{"formula": "P-4m2 AlInAs2(100) [zincblende (110)] on C2/m Gd3BiO3(100)", "xc": "r2SCAN+rVV10", "ideal work of separation (W_sep) [J m⁻²]": 1.42, "shortest nearest-neighbor distance across the interface [angstrom]": 1.80, "interface dipole potential step ΔV [eV]": 1.50}
{"formula": "C2/m Nb2Se(001) on P63/mmc MoTe2(0001)", "xc": "r2SCAN+rVV10", "remark": "this method failed a lab check: work of separation", "ideal work of separation (W_sep) [J m⁻²]": 0.54}